Compound & Space group & Theory & Result & lab value \\
\hline
orthorhombic zinc germanium arsenide & #33 & r2SCAN+rVV10 & E_f -0.20 eV atom⁻¹ & ZnGeAs2 (I-42d): formation enthalpy -73.2 kJ/mol \\
orthorhombic PtK₂As₂ & #63 & HSE06 with spin-orbit coupling & E_g,dir − E_g (HSE06+SOC) 0.01 eV; E_g(HSE06) − E_g(HSE06+SOC) 0.01 eV & - \\